According to PBEsol on HSE06 geometries, Ni replacing Zn (Ni<sub>Zn</sub>) in ZnO (charge 0, spin 1, about Cs symmetry, nucleus: O with 4 Zn at 1.97 to 1.98 Å, 3.18 Å from the atom with the most spin) has a quadrupole coupling eQVzz/h of ¹⁷O of -0.14 MHz and a net spin on the atom (in its Voronoi cell) of -0.001 electrons.